DFT results

zinc-blende InP (110) [F-43m, cubic], 6.2 Å thick layer / WC / EA 4.5 eV; vs measured: electron affinity 4.38 eV (single crystal, (110) face, photoelectric threshold minus gap)
FeCo3Pd2 [P3m1, trigonal] / HSE06 / magnetic moment per atom 1.7 μB per atom
CdZnS2, (110) surface slab, thickness ≈ 10 Å, indexed as {21-30} in the underlying hexagonal cell / HSE06 / calculated bandgap 2.8 eV
Hf2V3Rh [R-3m, rhombohedral], neutral Rh antisite on the vanadium site, supercell size: 24 atoms / HSE06 / electronic DOS in a window of about ±0.4 eV centered on the Fermi energy 0.578 states/eV per atom
CoAl5 (10-10) [P-3m1, trigonal], 9.7 Å thick layer / HSE06 / calculated bandgap 0.0 eV
Cs2TlTiBr6 [I4/mmm, tetragonal], I incorporated on the Br sublattice, 1/18 substitution / r2SCAN (remark: doubtful: it includes the strain energy of another functional's geometry) / energy of substitution 0.1 eV
AgIn8 (100) [I4/mmm, tetragonal], 4.9 Å thick layer / HSE06 / work function 4.2 eV
MgZr6Bi2 [P31m, trigonal] / r2SCAN / a 7.824 Å / c-axis lattice parameter 3.994 Å